DFT results

## PtSrGeSi (space group No. 63)
r2SCAN results
shear modulus of elasticity: 42.2 GPa
elastic modulus: 109 GPa
Poisson's ratio: 0.30
density: 7.68 g/cc
bulk modulus B: 89.7 GPa
Ranganathan–Ostoja-Starzewski anisotropy index: 0.15

## ThCeCa<sub>2</sub>As<sub>4</sub> (space group No. 10)
r2SCAN+rVV10 results
shear modulus of elasticity: 41.1 GPa
elastic modulus: 102 GPa
Poisson's ratio: 0.24
density: 5.83 g/cc
bulk modulus B: 66.2 GPa
Ranganathan–Ostoja-Starzewski anisotropy index: 0.58

## Ca<sub>2</sub>Fr<sub>3</sub>H<sub>7</sub> (space group No. 139)
r2SCAN results
shear modulus of elasticity: 12.4 GPa
elastic modulus: 30.5 GPa
Poisson's ratio: 0.23
density: 4.65 g/cc
bulk modulus B: 18.5 GPa
Ranganathan–Ostoja-Starzewski anisotropy index: 0.52

## Cu4Zn3Al (space group I4/mmm)
r2SCAN results
shear modulus of elasticity: 47.4 GPa
elastic modulus: 127 GPa
Poisson's ratio: 0.34
density: 7.90 g/cc
bulk modulus B: 135 GPa
Ranganathan–Ostoja-Starzewski anisotropy index: 8.1

## SrC<sub>2</sub>O<sub>4</sub>·H<sub>2</sub>O (space group No. 2)
r2SCAN results
shear modulus of elasticity: 14.0 GPa
elastic modulus: 36.8 GPa
Poisson's ratio: 0.31
density: 2.62 g/cc
bulk modulus B: 20.6 GPa
Ranganathan–Ostoja-Starzewski anisotropy index: 15

## GaAuZn<sub>2</sub>Te<sub>4</sub> (space group No. 121)
r2SCAN+rVV10 results
shear modulus of elasticity: 23.1 GPa
elastic modulus: 60.7 GPa
Poisson's ratio: 0.32
density: 6.55 g/cc
bulk modulus B: 54.7 GPa
Ranganathan–Ostoja-Starzewski anisotropy index: 0.75

## Sr<sub>3</sub>GeO<sub>5</sub> (space group No. 108)
r2SCAN results
shear modulus of elasticity: 51.3 GPa
elastic modulus: 127 GPa
Poisson's ratio: 0.24
density: 5.18 g/cc
bulk modulus B: 82.1 GPa
Ranganathan–Ostoja-Starzewski anisotropy index: 0.29

## ScYLa<sub>2</sub> (space group No. 47)
r2SCAN results
shear modulus of elasticity: 19.9 GPa
elastic modulus: 49.9 GPa
Poisson's ratio: 0.25
density: 5.19 g/cc
bulk modulus B: 33.4 GPa
Ranganathan–Ostoja-Starzewski anisotropy index: 3.6

## Sb3AsS6 (space group P21/m)
r2SCAN+rVV10 results
shear modulus of elasticity: 8.2 GPa
elastic modulus: 22.3 GPa
Poisson's ratio: 0.36
density: 4.25 g/cc
bulk modulus B: 22.9 GPa
Ranganathan–Ostoja-Starzewski anisotropy index: 16

## Al<sub>2</sub>P<sub>4</sub>S<sub>13</sub> (space group No. 2)
r2SCAN+rVV10 results
shear modulus of elasticity: 10.5 GPa
elastic modulus: 26.3 GPa
Poisson's ratio: 0.26
density: 2.24 g/cc
bulk modulus B: 15.4 GPa
Ranganathan–Ostoja-Starzewski anisotropy index: 8.0

## ZnRu<sub>2</sub>Si (space group No. 63)
r2SCAN results
shear modulus of elasticity: 81.2 GPa
elastic modulus: 216 GPa
Poisson's ratio: 0.33
density: 9.17 g/cc
bulk modulus B: 202 GPa
Ranganathan–Ostoja-Starzewski anisotropy index: 1.5

## Au<sub>3</sub>Mn (space group No. 59)
r2SCAN results
shear modulus of elasticity: 31.1 GPa
elastic modulus: 86.7 GPa
Poisson's ratio: 0.39
density: 15.8 g/cc
bulk modulus B: 136 GPa
Ranganathan–Ostoja-Starzewski anisotropy index: 0.32

## C10H9ClN2O (space group P-1)
r2SCAN+rVV10 results
shear modulus of elasticity: 5.4 GPa
elastic modulus: 14.3 GPa
Poisson's ratio: 0.32
density: 1.57 g/cc
bulk modulus B: 12.1 GPa
Ranganathan–Ostoja-Starzewski anisotropy index: 5.7

## 8-MnP4 (space group C2/c)
r2SCAN results
shear modulus of elasticity: 126 GPa
elastic modulus: 293 GPa
Poisson's ratio: 0.16
density: 4.11 g/cc
bulk modulus B: 142 GPa
Ranganathan–Ostoja-Starzewski anisotropy index: 0.26
measured: density 4.09 g/cm³ (monoclinic, eight-layer stacking variant, directly measured density)

## MgCuAs (space group Pnma)
r2SCAN results
shear modulus of elasticity: 40.7 GPa
elastic modulus: 106 GPa
Poisson's ratio: 0.30
density: 5.53 g/cc
bulk modulus B: 86.8 GPa
Ranganathan–Ostoja-Starzewski anisotropy index: 0.55

## AlCu<sub>6</sub>Mn (space group No. 187)
r2SCAN results
shear modulus of elasticity: 50.3 GPa
elastic modulus: 135 GPa
Poisson's ratio: 0.34
density: 7.88 g/cc
bulk modulus B: 145 GPa
Ranganathan–Ostoja-Starzewski anisotropy index: 0.61

## Sm4Mg7Ge6 (space group C2/m)
r2SCAN results
shear modulus of elasticity: 47.9 GPa
elastic modulus: 116 GPa
Poisson's ratio: 0.21
density: 5.28 g/cc
bulk modulus B: 65.4 GPa
Ranganathan–Ostoja-Starzewski anisotropy index: 0.19

## Bi<sub>2</sub>B<sub>8</sub>O<sub>15</sub> (space group No. 2)
r2SCAN results
shear modulus of elasticity: 22.8 GPa
elastic modulus: 55.0 GPa
Poisson's ratio: 0.20
density: 4.11 g/cc
bulk modulus B: 16.0 GPa
Ranganathan–Ostoja-Starzewski anisotropy index: 14

## Zn<sub>4</sub>Pb<sub>2</sub>Ba<sub>4</sub>B<sub>14</sub>O<sub>31</sub> (space group No. 1)
r2SCAN results
shear modulus of elasticity: 29.1 GPa
elastic modulus: 74.8 GPa
Poisson's ratio: 0.28
density: 4.56 g/cc
bulk modulus B: 53.0 GPa
Ranganathan–Ostoja-Starzewski anisotropy index: 2.6

## CeCuS2 (space group P21/c)
r2SCAN results
shear modulus of elasticity: 40.2 GPa
elastic modulus: 102 GPa
Poisson's ratio: 0.27
density: 5.50 g/cc
bulk modulus B: 72.8 GPa
Ranganathan–Ostoja-Starzewski anisotropy index: 0.26

## Au<sub>2</sub>Pd<sub>2</sub>Ta (space group No. 12)
r2SCAN results
shear modulus of elasticity: 75.6 GPa
elastic modulus: 202 GPa
Poisson's ratio: 0.34
density: 16.3 g/cc
bulk modulus B: 205 GPa
Ranganathan–Ostoja-Starzewski anisotropy index: 0.81

## CuMoTi (space group No. 129)
r2SCAN results
shear modulus of elasticity: 86.9 GPa
elastic modulus: 225 GPa
Poisson's ratio: 0.30
density: 7.93 g/cc
bulk modulus B: 183 GPa
Ranganathan–Ostoja-Starzewski anisotropy index: 0.05

## Y<sub>6</sub>P<sub>5</sub>F (space group No. 12)
r2SCAN results
shear modulus of elasticity: 54.8 GPa
elastic modulus: 135 GPa
Poisson's ratio: 0.23
density: 4.45 g/cc
bulk modulus B: 83.2 GPa
Ranganathan–Ostoja-Starzewski anisotropy index: 0.19

## Zn<sub>2</sub>Ca<sub>2</sub>Ba (space group No. 65)
r2SCAN results
shear modulus of elasticity: 11.4 GPa
elastic modulus: 29.3 GPa
Poisson's ratio: 0.28
density: 3.45 g/cc
bulk modulus B: 21.5 GPa
Ranganathan–Ostoja-Starzewski anisotropy index: 1.5